DFT results

HSE06 run on C2N2Te3 (space group Pnma, orthorhombic) (remark: doubtful: it includes the strain energy of another functional's geometry) finished: formation energy = 0.5 eV per atom
LDA run on AlB2-type HfB2, +3% uniaxial strain along [0001] (remark: without LO-TO splitting) finished: highest zone-center phonon = 852 cm⁻¹
PBEsol run on InAlB2N4 (space group I-42m, tetragonal) finished: electron effective mass = 0.34 electron masses
WC run on Ni2InSn3 (space group Pn-3m, cubic) finished: calculated band gap = 0.0 eV
HSEsol run on Ba2AgTl4Al3 (space group P-4m2, tetragonal) finished: calculated band gap = 0.0 eV
PBEsol run on Al8P7As (space group Fmm2, orthorhombic) finished: calculated smallest direct gap = 1.405 eV
PBEsol run on MnFeGe2 (space group P4/mmm, tetragonal), -1.5% biaxial strain in the (100) plane finished: magnetic moment = 0.2 μB per atom
r2SCAN run on Na2CdPbO4 (space group P2/m, monoclinic) finished: electron effective mass = 0.31 electron masses